DFT results

| crystal | case | method | remark | result |
|---|---|---|---|---|
| Pca2₁ ZrO2 with Ca on 6.25% and Ta on 12.5% of the cation sites | stress-free, one quasi-random Zr26Ta4Ca2O64 cell, uniform polarization reversal with the polar and spacer layers swapping roles | HSE06 on r2SCAN+rVV10 geometries | not checked against measurements; the saddle didn't fully converge; the band's highest image may be no saddle; may be too low, as this method's own top may lie elsewhere; another path to the same state is lower | ferroelectric switching barrier 29.9 meV per formula unit |
| Cd-substituted wurtzite ZnO (25% cation-site substitution) | (0001) film at -3% biaxial strain, one quasi-random Zn36Cd12O48 cell, uniform polarization reversal through the layered hexagonal structure | HSE06 on r2SCAN+rVV10 geometries | not checked against measurements | ferroelectric switching barrier 355.8 meV per formula unit |
| wurtzite Zn0.67Mg0.33O with aluminum substituted on 12.5% of cation sites and a compensating cation-vacancy concentration of 6.25% of cation sites | stress-free, one quasi-random Zn23Mg16Al6O48 cell, lowest unconstrained path found for polarization reversal in 48 formula units | HSE06 on r2SCAN+rVV10 geometries | not checked against measurements | ferroelectric switching barrier 30.4 meV per formula unit |
| polar orthorhombic (Pca21) ZrO2 with Sc on 9.38% of the cation sites and V on 9.38% of the cation sites | stress-free, one quasi-random Zr26Sc3V3O64 cell, uniform polarization reversal with oxygen crossing the cation planes, through Pbcm | HSE06 on r2SCAN+rVV10 geometries | not checked against measurements | ferroelectric switching barrier 143.9 meV per formula unit |
| wurtzite AlN with Ca on 8.33% of the cation sites and Zr on 8.33% of the cation sites | (0001) film at 0% biaxial strain, one quasi-random Al40Ca4Zr4N48 cell, uniform polarization reversal through the layered hexagonal structure | HSE06 on r2SCAN+rVV10 geometries | not checked against measurements | ferroelectric switching barrier 357.6 meV per formula unit |
| polar Pca2₁ HfO2 containing Ca on 6.25% of cation sites together with compensating O-site vacancies on 3.12% of O sites | (001) film at +2% biaxial strain, one quasi-random Hf30Ca2O62 cell, lowest unconstrained path found for polarization reversal in 32 formula units | r2SCAN+rVV10 | not checked against measurements; the path passes a structure below both polar states; its saddle is one of uniform reversal | ferroelectric switching barrier 32.0 meV per formula unit |
| wz-GaN:Be,Ge with 16.7% Be and 16.7% Ge as percentages of all cation sites | stress-free, one quasi-random Ga32Be8Ge8N48 cell, uniform polarization reversal through the layered hexagonal structure | PBEsol | not checked against measurements | ferroelectric switching barrier 444.9 meV per formula unit; energy of the polarization-reversed state with respect to the starting state, for a fixed dopant arrangement 1.5 meV per formula unit; Psp (half the switching charge along c) 139.7 μC cm⁻² |
| polar orthorhombic (Pca21) Hf0.5Zr0.5O2 with Zn on 3.12% of the cation sites and compensating vacancies on 1.56% of the O sites | (111) film at -2% biaxial strain, one quasi-random Zr16Hf15ZnO63 cell, uniform polarization reversal through the tetragonal structure | r2SCAN+rVV10 | not checked against measurements; the tetragonal structure is distorted | ferroelectric switching barrier 44.8 meV per formula unit; energy of the polarization-reversed state with respect to the starting state, for a fixed dopant arrangement 13.4 meV per formula unit; Psp (half the switching charge along c) 52.4 μC cm⁻²; Ps along the film normal 31.3 μC cm⁻² |
| polar o-phase (Pca21) ZrO2 containing uncompensated O vacancies at a site concentration of 3.12% | (001) film at 0% biaxial strain, Zr32O62 cell, uniform polarization reversal through the tetragonal structure | HSE06 on r2SCAN+rVV10 geometries | not checked against measurements | ferroelectric switching barrier 42.7 meV per formula unit |
| wurtzite-type AlN containing O at 6.25% of anion sites and charge-balancing cation vacancies at 2.08% of cation sites | (0001) film at +2% biaxial strain, Al47N45O3 cell, lowest unconstrained path found for polarization reversal in 48 formula units | HSE06 on r2SCAN+rVV10 geometries | not checked against measurements | ferroelectric switching barrier 72.5 meV per formula unit |
| polar orthorhombic (Pca21) ZrO2 with Y on 6.25% of the cation sites and Nb on 6.25% of the cation sites | (001) film at +2% biaxial strain, one quasi-random Zr28Y2Nb2O64 cell, uniform polarization reversal with the polar and spacer layers swapping roles | LDA | not checked against measurements | ferroelectric switching barrier 22.7 meV per formula unit; energy of the polarization-reversed state with respect to the starting state, for a fixed dopant arrangement -1.5 meV per formula unit; Psp (half the switching charge along c) 49.6 μC cm⁻² |
| wz-ZnO:Li,Al with 25% Li and 25% Al as percentages of all cation sites | stress-free, one quasi-random Zn24Li12Al12O48 cell, lowest unconstrained path found for polarization reversal in 48 formula units | PBEsol | not checked against measurements | ferroelectric switching barrier 33.5 meV per formula unit |
| polar orthorhombic (Pca21) Hf0.5Zr0.5O2 with uncompensated vacancies on 3.12% of the O sites | (001) film at -2% biaxial strain, one quasi-random Hf16Zr16O62 cell, uniform polarization reversal through the tetragonal structure | PBEsol | not checked against measurements | ferroelectric switching barrier 61.1 meV per formula unit; energy of the polarization-reversed state with respect to the starting state, for a fixed dopant arrangement 0.7 meV per formula unit; Psp (half the switching charge along c) 62.0 μC cm⁻² |
| wz-GaN:Zn,Sn with 8.33% Zn and 8.33% Sn as percentages of all cation sites | stress-free, one quasi-random Ga40Zn4Sn4N48 cell, uniform polarization reversal through the layered hexagonal structure | r2SCAN | not checked against measurements | ferroelectric switching barrier 428.1 meV per formula unit; energy of the polarization-reversed state with respect to the starting state, for a fixed dopant arrangement 1.3 meV per formula unit; Psp (half the switching charge along c) 130.0 μC cm⁻² |
| polar Pca2₁ Hf0.5Zr0.5O2 containing Ga on 12.5% of cation sites together with compensating O-site vacancies on 3.12% of O sites | (111) film at 0% biaxial strain, one quasi-random Hf14Zr14Ga4O62 cell, lowest unconstrained path found for polarization reversal in 32 formula units | r2SCAN+rVV10 | not checked against measurements | ferroelectric switching barrier 72.5 meV per formula unit |
| polar orthorhombic (Pca21) ZrO2 with N on 3.12% of the anion sites and compensating vacancies on 1.56% of the O sites | (111) film at -2% biaxial strain, Zr32O61N2 cell, lowest unconstrained path found for polarization reversal in 32 formula units | r2SCAN | not checked against measurements | ferroelectric switching barrier 23.6 meV per formula unit |
| polar o-ZrO2 (Pca21) with 12.5% Al on the cation sublattice in adjacent-site clusters and 3.12% compensating vacancies on the O sublattice | stress-free, Zr28Al4O62 cell, uniform polarization reversal with the polar and spacer layers swapping roles | r2SCAN+rVV10 | not checked against measurements | ferroelectric switching barrier 32.9 meV per formula unit; energy of the polarization-reversed state with respect to the starting state, for a fixed dopant arrangement 27.3 meV per formula unit; Psp (half the switching charge along c) 42.1 μC cm⁻² |
| polar orthorhombic (Pca21) Hf0.5Zr0.5O2 with La on 6.25% of the cation sites and W on 3.12% of the cation sites | stress-free, one quasi-random Zr15Hf14La2WO64 cell, uniform polarization reversal through the tetragonal structure | r2SCAN | not checked against measurements | ferroelectric switching barrier 33.2 meV per formula unit; energy of the polarization-reversed state with respect to the starting state, for a fixed dopant arrangement -9.7 meV per formula unit; Psp (half the switching charge along c) 48.1 μC cm⁻² |
| wz-AlN:Zn,Zr with 8.33% Zn and 8.33% Zr as percentages of all cation sites | (0001) film at +1% biaxial strain, one quasi-random Al40Zn4Zr4N48 cell, uniform polarization reversal through the layered hexagonal structure | PBEsol | not checked against measurements | ferroelectric switching barrier 257.3 meV per formula unit; energy of the polarization-reversed state with respect to the starting state, for a fixed dopant arrangement -0.6 meV per formula unit; Psp (half the switching charge along c) 118.6 μC cm⁻² |
| anion-doped polar o-HfO2 with 3.12% of the anion sites occupied by N and 1.56% of the O sites vacant as charge compensation | (001) film at 0% biaxial strain, Hf32O61N2 cell, lowest unconstrained path found for polarization reversal in 32 formula units | LDA | not checked against measurements; the path passes a structure below both polar states | ferroelectric switching barrier 41.8 meV per formula unit |
| wurtzite AlN with Ca on 16.7% of the cation sites and Zr on 16.7% of the cation sites | (0001) film at -2% biaxial strain, one quasi-random Al32Ca8Zr8N48 cell, uniform polarization reversal through the layered hexagonal structure | PBEsol | not checked against measurements | ferroelectric switching barrier 383.9 meV per formula unit; energy of the polarization-reversed state with respect to the starting state, for a fixed dopant arrangement -14.5 meV per formula unit; Psp (half the switching charge along c) 121.9 μC cm⁻² |
| wz-AlN:In,Y with 4.17% In and 4.17% Y as percentages of all cation sites | stress-free, one quasi-random Al44In2Y2N48 cell, uniform polarization reversal through the layered hexagonal structure | HSE06 on r2SCAN+rVV10 geometries | not checked against measurements | ferroelectric switching barrier 237.6 meV per formula unit |
| polar orthorhombic Hf0.5Zr0.5O2 (space group 29) with a cation-site Ti fraction of 12.5% | (001) film at 0% biaxial strain, one quasi-random Hf14Zr14Ti4O64 cell, uniform polarization reversal through the tetragonal structure | PBEsol | not checked against measurements; the tetragonal structure is distorted | ferroelectric switching barrier 50.1 meV per formula unit; energy of the polarization-reversed state with respect to the starting state, for a fixed dopant arrangement 2.9 meV per formula unit; Psp (half the switching charge along c) 54.3 μC cm⁻² |
| Pca2₁ ZrO2 with Zn on 3.12% and Mo on 3.12% of the cation sites | stress-free, one quasi-random Zr30ZnMoO64 cell, uniform polarization reversal with oxygen crossing the cation planes, through Pbcm | PBEsol | not checked against measurements | ferroelectric switching barrier 128.2 meV per formula unit; energy of the polarization-reversed state with respect to the starting state, for a fixed dopant arrangement -0.7 meV per formula unit; Psp (half the switching charge along c) 68.1 μC cm⁻² |
| polar orthorhombic (Pca21) ZrO2 with La on 3.12% of the cation sites and H on 1.56% of the anion sites | stress-free, one quasi-random Zr31LaO63H cell, uniform polarization reversal with oxygen crossing the cation planes, through Pbcm | r2SCAN+rVV10 | not checked against measurements | ferroelectric switching barrier 128.4 meV per formula unit; energy of the polarization-reversed state with respect to the starting state, for a fixed dopant arrangement -0.1 meV per formula unit; Psp (half the switching charge along c) 65.8 μC cm⁻² |
| polar orthorhombic (Pca21) Hf0.5Zr0.5O2 with C on 1.56% of the anion sites and compensating vacancies on 1.56% of the O sites | stress-free, one quasi-random Hf16Zr16CO62 cell, uniform polarization reversal through the tetragonal structure | r2SCAN+rVV10 | not checked against measurements | ferroelectric switching barrier 34.8 meV per formula unit; energy of the polarization-reversed state with respect to the starting state, for a fixed dopant arrangement -0.4 meV per formula unit; Psp (half the switching charge along c) 47.0 μC cm⁻² |
| polar Pca2₁ HfO2 containing Nd on 6.25% of cation sites together with compensating O-site vacancies on 1.56% of O sites | (111) film at 0% biaxial strain, one quasi-random Hf30Nd2O63 cell, uniform polarization reversal through the tetragonal structure | PBEsol | not checked against measurements; the tetragonal structure is distorted | ferroelectric switching barrier 60.5 meV per formula unit; energy of the polarization-reversed state with respect to the starting state, for a fixed dopant arrangement 31.5 meV per formula unit; Psp (half the switching charge along c) 48.8 μC cm⁻² |
| polar Pca2₁ ZrO2 containing Tm on 6.25% of cation sites together with compensating O-site vacancies on 1.56% of O sites | stress-free, one quasi-random Zr30Tm2O63 cell, uniform polarization reversal through the tetragonal structure | r2SCAN+rVV10 | not checked against measurements | ferroelectric switching barrier 30.0 meV per formula unit; energy of the polarization-reversed state with respect to the starting state, for a fixed dopant arrangement 11.1 meV per formula unit; Psp (half the switching charge along c) 48.5 μC cm⁻² |
| Pca2₁ Hf0.5Zr0.5O2 with Sr on 6.25% and Nb on 12.5% of the cation sites | stress-free, one quasi-random Hf13Zr13Nb4Sr2O64 cell, lowest unconstrained path found for polarization reversal in 32 formula units | LDA | not checked against measurements; its saddle is one of uniform reversal | ferroelectric switching barrier 24.3 meV per formula unit |
| polar orthorhombic (Pca21) Hf0.25Zr0.75O2 with Ca on 3.12% of the cation sites and compensating vacancies on 1.56% of the O sites | stress-free, one quasi-random Zr24Hf7CaO63 cell, uniform polarization reversal with oxygen crossing the cation planes, through Pbcm | r2SCAN+rVV10 | not checked against measurements | ferroelectric switching barrier 138.6 meV per formula unit; energy of the polarization-reversed state with respect to the starting state, for a fixed dopant arrangement 0.2 meV per formula unit; Psp (half the switching charge along c) 65.7 μC cm⁻² |
| wurtzite AlN with zirconium substituted on 6.25% of cation sites and a compensating cation-vacancy concentration of 2.08% of cation sites | (0001) film at 0% biaxial strain, one quasi-random Al44Zr3N48 cell, uniform polarization reversal through the layered hexagonal structure | LDA | not checked against measurements | ferroelectric switching barrier 296.7 meV per formula unit; energy of the polarization-reversed state with respect to the starting state, for a fixed dopant arrangement 0.1 meV per formula unit; Psp (half the switching charge along c) 125.9 μC cm⁻² |
| polar Pca2₁ HfO2 containing Be on 3.12% of cation sites together with compensating O-site vacancies on 1.56% of O sites | (111) film at +2% biaxial strain, one quasi-random Hf31BeO63 cell, lowest unconstrained path found for polarization reversal in 32 formula units | r2SCAN+rVV10 | not checked against measurements | ferroelectric switching barrier 37.9 meV per formula unit |